Simulation summary

r²SCAN run on intermetallic TiPtGa(11-20) in P6_3/mmc, 8.7-Å-thick slab finished: work function Φ = 4.8 eV
r²SCAN run on V6WO12 (vanadium tungsten oxide) in R-3 finished: ΔHf = -2.5 eV/atom
r²SCAN run on HfTi2Cu4Si4 (hafnium titanium copper silicide) in Imm2 finished: electronic DOS in a window of about ±0.4 eV centered on the Fermi energy = 0.485 states/eV per atom, energy of mixing ΔE_mix (reference states: Hf3Cu4Si4 and Ti3Cu4Si4, both in space group Immm) = 8.779 meV atom⁻¹
r²SCAN run on ScIrGa in Pnma, (001) surface, 11.2 Å film finished: work function Φ = 4.5 eV
r²SCAN+SOC run on intermetallic TiPt3Ag2 in P2/m finished: cell volume per atom = 16 Å3/atom
GGA-PBEsol run on intermetallic Sc2Co2Zn(100) in Immm, 7.9-Å-thick slab finished: surface energy γ = 1.8 J/m2
GGA-PBEsol run on wurtzite ZnS in P63mc, Sb substituting for Zn, 12.5% Sb finished: cell parameter a = 3.781 Å, c = 6.411 Å, average of the 4 shortest interatomic distances from the doping site = 2.685 Å, change in cell volume per atom = 4.177 %
r²SCAN run on VGaO2 (vanadium gallium oxide) in R-3m, (11-20) surface plane, 8.3-Å-thick slab finished: electronic DOS in a window of about ±0.2 eV centered on the Fermi energy = 0.306 states/eV per atom
GGA-PBEsol run on Ni2Hf3Si2Ge2 in Cm finished: electronic DOS in a window of about ±0.4 eV centered on the Fermi energy = 0.382 states/eV per atom, energy of mixing ΔE_mix (reference states: Hf3Ni2Si4 and Hf3Ni2Ge4, both in space group C2/m) = 9.359 meV atom⁻¹
GGA-PBEsol run on copper zinc silicon sulfide in Pmn2_1, indium substituting for zinc, sublattice concentration 1/4 finished: net spin magnetic moment per cell = 0.926 μB, highest spin moment of any atom = 0.206 μB
r²SCAN+D3(BJ) run on LiSc2RuO6 (lithium scandium ruthenium oxide) in P2_1/c, titanium substituting for scandium, sublattice concentration 1/8 (remark: not the ground state; doubtful: it includes the strain energy of another functional's geometry) finished: substitutional energy = 0.9 eV
GGA-PBEsol run on InGaAl4As6 (indium gallium aluminum arsenide) in P3m1, neutral gallium-site vacancy, relative to the pure elements, supercell of 48 atoms (remark: doubtful) finished: formation enthalpy = 3.3 eV
GGA-PBEsol run on GaCd2CuTe2S2 in C2 finished: theoretical VBM–CBM gap = 0.5 eV
LDA run on intermetallic ScIrCoGa(110) in F-43m, 12.9-Å-thick slab finished: work function Φ = 4.2 eV
GGA-PBEsol run on MgPd4As2 (magnesium palladium arsenide) in P1, neutral arsenic-site vacancy (site 4 of 4), calculated in a cell of 28 atoms finished: electronic DOS in a window of about ±0.4 eV centered on the Fermi energy = 0.392 states/eV per atom
GGA-PBEsol run on Ca3Ba3As2P4 in P-62m finished: incompressibility = 46 GPa